Relaxed structures from a DFT study of CH3O adsorbed on Mo(321) precovered with 10.8 F per nm²

They can include metastable forms and reference structures, such as a clean host or a free molecule. Learned potentials proposed many of the starting structures, and made any amorphous part.

A slab (CF12H3Mo66O), relaxed in rev-vdW-DF2 with the first 30 atoms held:
83
Lattice="9.9571 0 0 -1.9914 11.1768 0 0 0 25" pbc="T T F"
Mo 0 0 6
Mo 7.966 1.863 6
Mo 5.974 3.726 6
Mo 3.983 5.588 6
Mo 1.991 7.451 6
Mo 0 9.314 6
Mo 2.987 0.532 6.841
Mo 0.996 2.395 6.841
Mo 8.961 4.258 6.841
Mo 6.97 6.121 6.841
Mo 4.978 7.983 6.841
Mo 2.987 9.846 6.841
Mo 5.974 1.065 7.683
Mo 3.983 2.927 7.683
Mo 1.991 4.79 7.683
Mo 0 6.653 7.683
Mo 7.966 8.516 7.683
Mo 5.974 10.379 7.683
Mo 8.961 1.597 8.525
Mo 6.97 3.46 8.525
Mo 4.978 5.322 8.525
Mo 2.987 7.185 8.525
Mo 0.996 9.048 8.525
Mo -0.996 10.911 8.525
Mo 3.983 0.266 9.366
Mo 1.991 2.129 9.366
Mo 0 3.992 9.366
Mo 7.966 5.854 9.366
Mo 5.974 7.717 9.366
Mo 3.983 9.58 9.366
Mo 6.987 0.82 10.217
Mo 5.004 2.679 10.213
Mo 3.006 4.536 10.209
Mo 1.018 6.401 10.199
Mo -0.975 8.259 10.211
Mo 6.992 10.123 10.211
Mo 0.042 1.312 11.093
Mo 8.002 3.178 11.11
Mo 6.016 5.025 11.091
Mo 4.035 6.892 11.096
Mo 2.041 8.755 11.088
Mo 0.045 10.621 11.081
Mo 4.999 0.011 11.844
Mo 3.012 1.876 11.844
Mo 1.021 3.737 11.828
Mo 5.001 9.334 11.842
Mo -0.989 5.598 11.87
Mo 6.995 7.45 11.88
Mo 7.943 0.392 12.741
Mo 3.954 4.122 12.737
Mo 1.963 5.987 12.73
Mo -0.014 7.87 12.722
Mo 7.953 9.719 12.738
Mo 5.97 2.266 12.809
Mo 1.015 1.161 13.511
Mo 8.964 3.011 13.539
Mo 4.981 6.769 13.516
Mo 3.011 8.613 13.526
Mo 1.005 10.474 13.505
Mo 7.056 4.886 13.658
Mo 0.056 5.287 14.341
Mo 3.955 1.498 14.362
Mo 1.975 3.379 14.361
Mo 7.929 7.151 14.367
Mo 5.965 8.994 14.375
Mo 3.94 10.804 14.37
O 7.087 3.042 14.616
F 4.933 4.931 14.567
F 3.043 6.83 14.65
F 1.087 8.697 14.624
F 9.075 1.223 14.67
F -0.902 10.566 14.653
F 7.152 5.591 15.638
F -0.47 6.68 15.741
F 5.031 0.659 15.934
F 3.195 2.673 15.892
F 1.209 4.535 15.898
F 7.206 8.388 15.885
F 5.179 10.165 15.902
C 7.014 2.834 16.06
H 7.234 1.781 16.269
H 6.003 3.098 16.396
H 7.751 3.489 16.541

A slab (CF12H3Mo66O), relaxed in rev-vdW-DF2 with the first 30 atoms held:
83
Lattice="9.9571 0 0 -1.9914 11.1768 0 0 0 25" pbc="T T F"
Mo 0 0 6
Mo 7.966 1.863 6
Mo 5.974 3.726 6
Mo 3.983 5.588 6
Mo 1.991 7.451 6
Mo 0 9.314 6
Mo 2.987 0.532 6.841
Mo 0.996 2.395 6.841
Mo 8.961 4.258 6.841
Mo 6.97 6.121 6.841
Mo 4.978 7.983 6.841
Mo 2.987 9.846 6.841
Mo 5.974 1.065 7.683
Mo 3.983 2.927 7.683
Mo 1.991 4.79 7.683
Mo 0 6.653 7.683
Mo 7.966 8.516 7.683
Mo 5.974 10.379 7.683
Mo 8.961 1.597 8.525
Mo 6.97 3.46 8.525
Mo 4.978 5.322 8.525
Mo 2.987 7.185 8.525
Mo 0.996 9.048 8.525
Mo -0.996 10.911 8.525
Mo 3.983 0.266 9.366
Mo 1.991 2.129 9.366
Mo 0 3.992 9.366
Mo 7.966 5.854 9.366
Mo 5.974 7.717 9.366
Mo 3.983 9.58 9.366
Mo 6.989 0.813 10.224
Mo 4.998 2.676 10.207
Mo 3.01 4.541 10.217
Mo 1.015 6.4 10.202
Mo -0.974 8.262 10.2
Mo 6.992 10.126 10.212
Mo 0.049 1.311 11.089
Mo 8.006 3.169 11.093
Mo 6.007 5.038 11.102
Mo 4.025 6.89 11.084
Mo 2.044 8.757 11.094
Mo 0.049 10.618 11.089
Mo 5.004 0.019 11.846
Mo 3.019 1.874 11.846
Mo 1.02 3.74 11.833
Mo -0.982 5.595 11.84
Mo 6.973 7.472 11.864
Mo 5.005 9.306 11.881
Mo 7.958 0.389 12.746
Mo 1.95 5.984 12.729
Mo -0.03 7.85 12.728
Mo 7.951 9.737 12.726
Mo 5.969 2.271 12.798
Mo 3.972 4.127 12.755
Mo 1.015 1.175 13.519
Mo 8.967 3.021 13.527
Mo 6.989 4.89 13.515
Mo 2.993 8.622 13.516
Mo 1.015 10.469 13.517
Mo 5.061 6.743 13.657
Mo 8.027 7.161 14.342
Mo 3.96 1.505 14.37
Mo 1.976 3.373 14.359
Mo -0.01 5.243 14.365
Mo 5.935 8.996 14.377
Mo 3.955 10.823 14.376
O 7.089 3.112 14.594
F 2.953 6.779 14.551
F 1.057 8.689 14.647
F -0.891 10.568 14.632
F 9.065 1.248 14.674
F 5.013 4.889 14.663
F 5.187 7.403 15.634
F 7.496 8.553 15.745
F 5.089 0.728 15.929
F 3.191 2.675 15.899
F 1.175 4.509 15.9
F -0.782 6.398 15.899
F 5.213 10.244 15.891
C 6.982 3.041 16.047
H 5.939 3.229 16.331
H 7.299 2.042 16.372
H 7.638 3.811 16.48

A slab (CF12H3Mo66O), relaxed in rev-vdW-DF2 with the first 30 atoms held:
83
Lattice="9.9571 0 0 -1.9914 11.1768 0 0 0 25" pbc="T T F"
Mo 0 0 6
Mo 7.966 1.863 6
Mo 5.974 3.726 6
Mo 3.983 5.588 6
Mo 1.991 7.451 6
Mo 0 9.314 6
Mo 2.987 0.532 6.841
Mo 0.996 2.395 6.841
Mo 8.961 4.258 6.841
Mo 6.97 6.121 6.841
Mo 4.978 7.983 6.841
Mo 2.987 9.846 6.841
Mo 5.974 1.065 7.683
Mo 3.983 2.927 7.683
Mo 1.991 4.79 7.683
Mo 0 6.653 7.683
Mo 7.966 8.516 7.683
Mo 5.974 10.379 7.683
Mo 8.961 1.597 8.525
Mo 6.97 3.46 8.525
Mo 4.978 5.322 8.525
Mo 2.987 7.185 8.525
Mo 0.996 9.048 8.525
Mo -0.996 10.911 8.525
Mo 3.983 0.266 9.366
Mo 1.991 2.129 9.366
Mo 0 3.992 9.366
Mo 7.966 5.854 9.366
Mo 5.974 7.717 9.366
Mo 3.983 9.58 9.366
Mo 6.99 0.811 10.204
Mo 5 2.674 10.203
Mo 3.01 4.535 10.218
Mo 1.02 6.398 10.215
Mo -0.975 8.265 10.209
Mo 6.995 10.131 10.212
Mo 0.045 1.302 11.087
Mo 8.018 3.169 11.094
Mo 6.024 5.029 11.093
Mo 4.031 6.895 11.087
Mo 2.034 8.756 11.091
Mo 0.038 10.629 11.104
Mo 4.991 0.009 11.838
Mo -0.97 5.61 11.844
Mo 6.992 7.464 11.843
Mo 4.993 9.329 11.841
Mo 2.989 1.878 11.872
Mo 1.02 3.721 11.877
Mo 7.925 0.399 12.728
Mo 5.947 2.263 12.732
Mo 3.974 4.146 12.731
Mo 1.98 5.987 12.745
Mo -0.023 7.857 12.741
Mo 7.944 9.717 12.747
Mo 8.974 3.041 13.514
Mo 7.003 4.891 13.523
Mo 5.008 6.766 13.52
Mo 3.011 8.613 13.516
Mo 1.016 10.454 13.519
Mo 1.089 1.147 13.653
Mo 4.047 1.562 14.35
Mo 1.954 3.411 14.38
Mo -0.006 5.262 14.377
Mo 7.962 7.112 14.369
Mo 5.969 8.968 14.363
Mo 3.974 10.833 14.366
F 8.928 1.194 14.543
F -0.937 10.463 14.649
F 7.041 3.109 14.654
F 5.106 5.004 14.651
F 3.086 6.846 14.662
F 1.094 8.686 14.666
F 1.175 1.812 15.639
O 3.53 2.987 15.687
F 5.202 0.807 15.913
F 1.225 4.643 15.906
F -0.811 6.403 15.91
F 7.162 8.255 15.901
F 5.175 10.115 15.896
C 3.528 3.062 17.121
H 3.446 4.119 17.407
H 2.677 2.496 17.526
H 4.474 2.642 17.487

A slab (CF12H3Mo66O), relaxed in rev-vdW-DF2 with the first 30 atoms held:
83
Lattice="9.9571 0 0 -1.9914 11.1768 0 0 0 25" pbc="T T F"
Mo 0 0 6
Mo 7.966 1.863 6
Mo 5.974 3.726 6
Mo 3.983 5.588 6
Mo 1.991 7.451 6
Mo 0 9.314 6
Mo 2.987 0.532 6.841
Mo 0.996 2.395 6.841
Mo 8.961 4.258 6.841
Mo 6.97 6.121 6.841
Mo 4.978 7.983 6.841
Mo 2.987 9.846 6.841
Mo 5.974 1.065 7.683
Mo 3.983 2.927 7.683
Mo 1.991 4.79 7.683
Mo 0 6.653 7.683
Mo 7.966 8.516 7.683
Mo 5.974 10.379 7.683
Mo 8.961 1.597 8.525
Mo 6.97 3.46 8.525
Mo 4.978 5.322 8.525
Mo 2.987 7.185 8.525
Mo 0.996 9.048 8.525
Mo -0.996 10.911 8.525
Mo 3.983 0.266 9.366
Mo 1.991 2.129 9.366
Mo 0 3.992 9.366
Mo 7.966 5.854 9.366
Mo 5.974 7.717 9.366
Mo 3.983 9.58 9.366
Mo 6.985 0.811 10.228
Mo 4.997 2.674 10.21
Mo 3.011 4.54 10.204
Mo 1.018 6.41 10.191
Mo -0.977 8.261 10.208
Mo 6.985 10.126 10.214
Mo 0.05 1.319 11.102
Mo 8.01 3.173 11.089
Mo 6.002 5.048 11.107
Mo 4.019 6.904 11.085
Mo 2.025 8.784 11.058
Mo 0.046 10.628 11.091
Mo 3.027 1.888 11.848
Mo 1.027 3.734 11.831
Mo -0.988 5.601 11.847
Mo 5 0.004 11.869
Mo 6.961 7.462 11.881
Mo 4.988 9.303 11.879
Mo 7.931 0.402 12.741
Mo 1.943 6.039 12.661
Mo -0.014 7.897 12.748
Mo 7.938 9.743 12.735
Mo 5.965 2.319 12.823
Mo 3.986 4.179 12.751
Mo 1.013 1.174 13.533
Mo 8.989 3.032 13.532
Mo 7.062 4.92 13.471
Mo 1.035 10.496 13.538
Mo 3.02 8.543 13.553
Mo 4.804 6.662 13.659
Mo 1.979 3.432 14.331
Mo 0.055 5.295 14.347
Mo 8.067 7.192 14.299
Mo 5.979 9.038 14.324
Mo 3.951 1.498 14.377
Mo 3.962 10.873 14.379
O 7.098 3.148 14.584
F 9.07 1.249 14.672
F 4.041 4.945 14.736
F 1.134 8.735 14.679
F -0.893 10.577 14.659
F 6.301 5.887 15.2
F 3.735 7.527 15.279
F 7.284 8.416 15.793
F 5.134 0.778 15.938
F 3.108 2.583 15.898
F 1.192 4.536 15.898
F -0.79 6.362 15.89
F 5.22 10.202 15.871
C 6.96 3.105 16.036
H 5.916 3.327 16.294
H 7.244 2.104 16.381
H 7.624 3.867 16.468

A slab (CF12H3Mo66O), relaxed in rev-vdW-DF2 with the first 30 atoms held:
83
Lattice="9.9571 0 0 -1.9914 11.1768 0 0 0 25" pbc="T T F"
Mo 0 0 6
Mo 7.966 1.863 6
Mo 5.974 3.726 6
Mo 3.983 5.588 6
Mo 1.991 7.451 6
Mo 0 9.314 6
Mo 2.987 0.532 6.841
Mo 0.996 2.395 6.841
Mo 8.961 4.258 6.841
Mo 6.97 6.121 6.841
Mo 4.978 7.983 6.841
Mo 2.987 9.846 6.841
Mo 5.974 1.065 7.683
Mo 3.983 2.927 7.683
Mo 1.991 4.79 7.683
Mo 0 6.653 7.683
Mo 7.966 8.516 7.683
Mo 5.974 10.379 7.683
Mo 8.961 1.597 8.525
Mo 6.97 3.46 8.525
Mo 4.978 5.322 8.525
Mo 2.987 7.185 8.525
Mo 0.996 9.048 8.525
Mo -0.996 10.911 8.525
Mo 3.983 0.266 9.366
Mo 1.991 2.129 9.366
Mo 0 3.992 9.366
Mo 7.966 5.854 9.366
Mo 5.974 7.717 9.366
Mo 3.983 9.58 9.366
Mo 6.994 0.808 10.216
Mo 5 2.679 10.209
Mo 3.012 4.542 10.212
Mo 1.015 6.399 10.205
Mo -0.973 8.264 10.203
Mo 6.993 10.123 10.215
Mo 0.048 1.306 11.087
Mo 8.008 3.168 11.092
Mo 6.012 5.042 11.105
Mo 4.027 6.891 11.083
Mo 2.044 8.756 11.095
Mo 0.05 10.617 11.093
Mo 5.001 0.023 11.84
Mo 3.008 1.875 11.843
Mo 1.01 3.74 11.842
Mo -0.984 5.598 11.84
Mo 6.975 7.466 11.864
Mo 5.003 9.31 11.886
Mo 7.954 0.402 12.743
Mo 5.952 2.264 12.739
Mo 3.961 4.129 12.747
Mo 1.951 5.988 12.729
Mo -0.029 7.853 12.732
Mo 7.954 9.735 12.729
Mo 1.024 1.175 13.519
Mo 8.988 3.019 13.514
Mo 6.999 4.882 13.525
Mo 2.995 8.623 13.504
Mo 1.035 10.481 13.53
Mo 5.066 6.731 13.659
Mo 8.024 7.15 14.348
Mo 3.982 1.523 14.372
Mo 1.985 3.378 14.361
Mo -0.007 5.245 14.366
Mo 5.954 8.985 14.378
Mo 3.977 10.857 14.389
F 2.968 6.781 14.549
F 5.036 4.866 14.647
F -0.89 10.571 14.635
F 9.065 1.26 14.679
F 7.074 3.11 14.666
F 1.065 8.697 14.655
F 5.212 7.374 15.641
F 7.51 8.551 15.764
O 5.191 10.208 15.842
F 5.184 0.855 15.921
F 3.175 2.666 15.902
F 1.189 4.523 15.895
F -0.761 6.415 15.896
H 6.62 11.04 17.089
C 5.628 10.57 17.157
H 6.893 0.098 17.584
H 5.684 9.658 17.765
